r2SCAN+SOC run on tetragonal SrAgZnGe2 (I-4m2) finished: computed band-gap energy = 0.0 eV
GAM run on rhombohedral CsK2BiF6 (R3) finished: computed band-gap energy = 4.8 eV
r²SCAN run on trigonal MgYIr2Ga2 (P-3m1), +2% (0001) biaxial strain, out-of-plane dimension fixed finished: computed band-gap energy = 0.0 eV
LAK run on tetragonal Li5Cu (P4/mmm), in the Ag5Cu lattice finished: computed band-gap energy = 0.0 eV